{"formula": "the reaction Cu(CF3C(O)CC(CF3)O)* → Cu* + CF3C(O)CC(CF3)O* on Al/Cu-terminated θ-CuAl2(101)", "xc": "optB88-vdW//rev-vdW-DF2", "remark": "the same calculation in rev-vdW-DF2 missed its lab check; an earlier saddle may be higher", "reaction barrier measured from the adsorbed reactant [eV]": 0.29}
{"formula": "α-cristobalite SiO2(101) with 4.9 single silanols per nm²", "case": "reaction Ge-O-H* + Ti(OMe)4 → Ge-O-Ti(OMe)3* + MeOH (next cycle's ligand exchange; following O-H* + GeCl4 → O-GeCl3* + HCl and then O-GeCl3* + H2O → O-GeCl2(OH)* + HCl and then O-GeCl2(OH)* + H2O → O-GeCl(OH)2* + HCl and then O-GeCl(OH)2* + H2O → O-Ge(OH)3* + HCl; the grafted Ge is bonded to one O of the surface), 1.63 nm² cell", "xc": "transition-state theory on HSE06-D3(BJ)//r2SCAN+rVV10", "remark": "r2SCAN+rVV10 missed its lab check on barriers; the products lie above the transition state", "log10 of the rate constant (s⁻¹) for reaction from the adsorbed state at 100 °C": 6.5, "log10 of the rate constant (s⁻¹) for reaction from the adsorbed state at 200 °C": 7.7, "log10 of the rate constant (s⁻¹) for reaction from the adsorbed state at 300 °C": 8.4, "log10 of the rate constant (s⁻¹) for reaction from the adsorbed state at 400 °C": 9.0}
{"formula": "amorphous oxide of In and Zn in the atomic ratio 1:1", "case": "O atom (neighbours In at 2.09 Å (which has 5 O), Zn at 2.11 Å (5 O), In at 2.12 Å (5 O), In at 2.19 Å (6 O)), defect-free, quenched sample 6, 1 eV broadening, energy scale calibrated to ZnO's measured peak", "xc": "LAK with a full core hole on r2SCAN geometries", "remark": "not checked against measurements; a learned potential made the glass", "O K-edge σ_abs at peak 1 of 3 [Mb]": 1.08, "O K-edge XAS peak cross-section (peak 2 of 3) [Mb]": 0.74, "σ_abs at the 3rd of 3 O K-edge peaks [Mb]": 0.62}
{"formula": "alpha-Al2O3", "sg": "R-3c", "case": "Mo on Al's site, charge -1, spin 1, about C3 symmetry, nucleus: O with 3 Al at 1.80 to 1.93 Å and 1 Mo at 2.10 Å, 2.1 Å from the atom with the most spin, mean of 3 alike", "xc": "r2SCAN on HSE06 geometries", "C_Q(¹⁷O) [MHz]": 2.39, "integrated spin magnetization in the atom's Voronoi volume [electrons]": 0.067}
{"formula": "O-covered Ir(111) (0.25 ML, fcc sites, 2×2)", "case": "surface Ir atom (bonded to 9 Ir, and to C of the adsorbate; 1.1 Å below the adsorbate-free surface's top heavy atom) beside intact adsorbed CoCp(CO)2, coverage 0.98 per nm²", "xc": "PBEsol ΔSCF on r2SCAN+rVV10 geometries", "remark": "its lab check passed, but had no case like this; at best metastable, as a reacted form is lower; a bond of the surface opens", "ΔE_B(Ir 4f7/2) relative to the substrate line [eV]": 0.12}
{"formula": "InAlP2 (P-4m2) with S replacing 1.56% of the P atoms, i.e. 3.4×10²⁰ S atoms per cm³", "case": "ordered alloy, periodic array of neutral dopants, at the undoped r2SCAN lattice, no spin-orbit coupling", "xc": "LAK on r2SCAN geometries", "remark": "the same calculation in HSE06 missed its lab check", "Drude effective mass in the c direction of the dopant-free host with the same number of electrons in rigid bands [m_0]": 0.331, "conductivity effective mass perpendicular to c (pristine host, rigid-band model, same electron density) [m_0]": 0.555}
{"formula": "oxygen vacancy in 10:1:1 amorphous In-Ga-Zn oxide (In:Ga:Zn cation ratio)", "case": "mean over samples, Fermi level at the conduction band minimum, against ½O2", "xc": "r²SCAN", "remark": "a learned potential made the glass; not checked against measurements", "E_form,min + E_mig (long-range), charge +2 [eV]": 2.32}
{"formula": "antipolar Pbca phase of HfO2 with Y and W substituted on 12.5% and 6.25% of the cation sites, respectively", "case": "stress-free, one quasi-random Hf26Y4W2O64 cell", "xc": "HSE06 on r2SCAN+rVV10 geometries", "remark": "not checked against measurements", "energy relative to the polar orthorhombic Pca2_1 phase [meV per formula unit]": -2.1}